Computed values

We ran rigid-ion Morse (force field) on MgZnTi₂O₆ [R3] (ε_biax = +1% in the (0001) plane) and found that its strain energy per atom is 2.621 meV/atom and its direction-averaged in-plane stress σip (positive for tension) is 3.958 GPa.
We ran LDA on CuGaO2 [Cmc21] (+1.5% biaxial strain in the (001) plane) and found that its density of electronic states g(E) within roughly 0.2 eV on either side of the Fermi level is 0.358 states/eV per atom.
We ran PBE on Nb₃V₂Ni₁₃ [Cmmm] and found that its largest local magnetic moment (spin contribution) is 0.000 μ_B.
When BaSrNbO4 [I4mm] is calculated with MACE-MPA-0 (machine-learned potential), the E_f is -2.85 eV/atom.
We ran PET-MAD-S 1.6 (machine-learned potential) on MgZnF4 [Cmmm] (-1.6% uniaxial strain along [010]) (remark: without LO-TO splitting) and found that its highest optical phonon frequency at Γ is 533 1/cm.
We ran MACE-MPA-0 (machine-learned potential) on Co₂NiCu [Cm] and found that its shear modulus (VRH average) is 89.68 GPa, its isotropic Young's modulus in the Voigt–Reuss–Hill (VRH) scheme is 232.1 GPa, its isotropic Poisson ratio (VRH) is 0.294, its longitudinal sound velocity vl (polycrystalline) is 5.874 km/s, its polycrystalline shear wave velocity is 3.174 km/s and its Debye temperature (elastic) is 471.4 K.
When CoIrNiAl [Pmmm] is calculated with r2SCAN, the theoretical band-gap energy is 0.00 eV.
We ran PBEsol on Ag₅PS₄Cl₂ [Amm2] and found that its first-shell Ag bond distance (max.) is 2.593 angstrom.